First-principles data

LaCdPS (space group R-3m) / optB88-vdW (remark: doubtful: the differences between the cells may be largely numerical noise or rounding) / electron effective mass m*: 0.16 m_e
Ac2CrAlO6 (space group P4/mmm) / AM05 (remark: not the ground state) / electron effective mass m*: 0.66 m_e
ordered Ga0.2Al0.8N (space group Imm2) / DFT-PBEsol (remark: doubtful) / electron effective mass m*: 0.37 m_e
CsCuF6 (space group R-3), +1% biaxial strain in the (10-10) plane / DFT-r2SCAN (remark: doubtful) / electron effective mass m*: 3.66 m_e
TaCoSi (space group F-43m) / DFT (LDA) / electron effective mass m*: 1.45 m_e
Ga2Te3 (space group I41md) / DFT-PBEsol / electron effective mass m*: 0.33 m_e [measured: Ga2Te3 (α, cubic, F-43m): electron mass = 0.39 m_e]
LaLuAl2O6 (space group P4/mmm) / DFT-PBEsol / electron effective mass m*: 0.49 m_e
RbSeO2F (space group P21/m), -0.8% biaxial strain in the (001) plane / DFT-PBEsol (remark: doubtful) / electron effective mass m*: 1.03 m_e
In4GaScN6 (space group P3) / LAK / electron effective mass m*: 0.19 m_e
ordered Ga0.125Al0.875As (space group Pmm2) / DFT-HSE06 (remark: doubtful) / electron effective mass m*: 0.32 m_e
ordered Pb3Zn2Se2Te0.5S2.5 (space group Pm), on the lattice of Pb6Sn4Se4TeS5 / DFT-PBEsol / electron effective mass m*: 0.26 m_e
C5N4 (space group R3c), +4.5% shear strain between [1-100] and [11-20] / rev-vdW-DF2 (remark: doubtful) / electron effective mass m*: 2.17 m_e